Calculated properties

Task: estimate the optB88-vdW//rev-vdW-DF2 result for surface decomposition of AlH3I* to AlH2I* + H* on the Al termination of θ-CuAl2(001) (remark: the same calculation in rev-vdW-DF2 missed its lab check).
Answer: transition-state energy relative to the adsorbed reactant 0.60 eV

Q: What does rev-vdW-DF2 give for O2* → 2 O* on Ir(211) (remark: this method missed its lab check; it probably has a faster way to split)?
A: The transition-state energy relative to the adsorbed reactant is 0.01 eV and the transition-state energy relative to the gas-phase reactant is -2.56 eV.

Task: estimate the rev-vdW-DF2 result for the reaction Rh(CH3C(O)CC(CH3)O)* → Rh* + CH3C(O)CC(CH3)O* on Al/Rh-terminated RhAl(110) (remark: this method missed its lab check).
Answer: transition-state energy relative to the adsorbed reactant 0.19 eV

Task: estimate the optB88-vdW//rev-vdW-DF2 result for the elementary step HCOO* → CO2* + H* on F-covered Rh(111) with 11.9 preadsorbed F atoms per nm² (1.01 nm² cell) (remark: the same calculation in rev-vdW-DF2 missed its lab check on clean surfaces' barriers; the barrier may be too high, as the path starts above the reactants' lowest state; the saddle is mainly another motion than the bond's breaking).
Answer: transition-state energy relative to the adsorbed reactant 1.08 eV and E_a of the reverse step, with the products adsorbed apart as the reference 1.53 eV

Task: estimate the r2SCAN+rVV10//rev-vdW-DF2 result for the formation of Al(N(CH3)3)* and H* from AlH(N(CH3)3)* on the IrAl(110) surface terminated by Al and Ir atoms (remark: the same calculation in rev-vdW-DF2 missed its lab check; a bond is so stretched that an adsorbate may be little more than its pieces).
Answer: transition-state energy relative to the adsorbed reactant 0.09 eV

Task: estimate the rev-vdW-DF2 result for SiClI(a) → SiI(a) + Cl(a) on the Si-terminated (10-12) face of TaSi2 (remark: this method missed its lab check).
Answer: transition-state energy relative to the adsorbed reactant 0.38 eV

Task: estimate the r2SCAN+rVV10//rev-vdW-DF2 result for the reaction CH3C(CH)N* → CH3CN* + CH* on Mo(110) (remark: the same calculation in rev-vdW-DF2 missed its lab check).
Answer: transition-state energy relative to the adsorbed reactant 0.57 eV

Task: estimate the r2SCAN+rVV10//rev-vdW-DF2 result for the reaction CHC* → C2* + H* on Al/Ni-terminated NiAl(110) (remark: the same calculation in rev-vdW-DF2 missed its lab check).
Answer: transition-state energy relative to the adsorbed reactant 1.29 eV